Simulation summary

Task: estimate the LDA result for NbRuCoPt [Pmmm] (biaxially strained by +3% in the (001) plane).
Answer: DOS near EF (about ±0.2 eV) 0.941 states/eV per atom and average band velocity magnitude at EF 3.137 10⁵ m/s

Task: estimate the PBEsol+SOC result for FePt [R3̄m].
Answer: DOS near EF (about ±0.2 eV) 0.766 states/eV per atom, largest local spin magnetic moment μ_spin 2.805 μ_B and max. abs. orbital moment on a single atom 0.092 μ_B
As measured, FePt (CuAuI type, P4/mmm) has an ordered moment of 2.8 μB (for Fe, 300 K, atomically ordered).

Q: What does rMS-RPBEl give for MoCu₂B₄ [Immm] (+2.25% [010] uniaxial strain)?
A: The DOS near EF (about ±0.2 eV) is 0.552 states/eV per atom.

Task: estimate the PBEsol result for MoPtGa [Cmmm] (+2% uniaxial strain along [100], other dimensions held).
Answer: DOS near EF (about ±0.2 eV) 0.647 states/eV per atom, strain energy per atom 5.281 meV per atom and stress along the uniaxial loading direction (positive for tension) 5.174 GPa

Task: estimate the BEEF-vdW result for LiS [F4̄3m].
Answer: DOS near EF (about ±0.2 eV) 1.603 states/eV per atom, average band velocity magnitude at EF 2.510 10⁵ m/s and relative energy vs. the P63/mmc polymorph 592.1 meV per atom

Task: estimate the HSE06 result for WNi4Al [F-43m] (on the lattice of WMn4Al).
Answer: DOS near EF (about ±0.2 eV) 0.584 states/eV per atom and spin polarization P close to the Fermi level -24.16 %

Task: estimate the LDA result for NbMoCu₃Al₃ [Pmm2] (+2.4% [001] uniaxial strain).
Answer: DOS near EF (about ±0.2 eV) 0.591 states/eV per atom

Q: What does PBEsol give for PdCd [Pm3̄m]?
A: The DOS near EF (about ±0.2 eV) is 0.398 states/eV per atom, the elastic modulus C11 is 133.7 GPa, the elastic modulus C12 is 142.9 GPa and the elastic modulus C44 is 80.35 GPa.

Task: estimate the MS-B86bl result for Ti₂Ge [I4/mcm].
Answer: DOS near EF (about ±0.2 eV) 0.492 states/eV per atom

Task: estimate the r2SCAN result for Nb7Si [I4/mmm].
Answer: DOS near EF (about ±0.2 eV) 1.058 states/eV per atom

Task: estimate the AM05 result for Pt₃Mn₄ [R3] (remark: not the ground state).
Answer: DOS near EF (about ±0.2 eV) 0.884 states/eV per atom, spin polarization P close to the Fermi level -2.95 % and largest local spin magnetic moment μ_spin 3.658 μ_B

Q: What does HSE06 give for ErAuCu₄ [F4̄3m]?
A: The DOS near EF (about ±0.2 eV) is 1.309 states/eV per atom, the spin polarization P close to the Fermi level is -71.58 % and the largest local spin magnetic moment μ_spin is 2.937 μ_B.

Q: What does PBEsol give for Np [P4/nmm] (biaxially strained by +2.4% in the (001) plane)?
A: The DOS near EF (about ±0.2 eV) is 2.525 states/eV per atom, the average band velocity magnitude at EF is 1.869 10⁵ m/s and the average in-plane stress (tensile positive) is 9.886 GPa.

Task: estimate the PBEsol result for HfTi3CrC5 [R3m].
Answer: DOS near EF (about ±0.2 eV) 0.307 states/eV per atom

Task: estimate the AM05 result for LiAl₂B₆ [P6/mmm].
Answer: DOS near EF (about ±0.2 eV) 0.167 states/eV per atom

Q: What does BLYP give for LaFeCN [P4/nmm] (at a pressure of 10 GPa)?
A: The DOS near EF (about ±0.2 eV) is 0.372 states/eV per atom.